Simulation summary

formula, symmetry, case, theory, result
MgZnGa2Al2O8, Imm2, -1.5% biaxial strain in the (001) plane, GW (G0W0@r²SCAN), theoretical Eg (direct) 6.233 eV; median energy of optical transitions 14.30 eV
3R-MoS₂, -, "[11̄00], [0001] shear strain component = +3%", r²SCAN50, theoretical Eg (direct) 4.538 eV
orthorhombic Ge₂Si₇C, Imm2, -, DFT-HSE06, theoretical Eg (direct) 0.497 eV
tetragonal lead titanium oxide Pb₂TiO₄, I4/mmm, at 3 GPa, DFT-HSE06, theoretical Eg (direct) 2.667 eV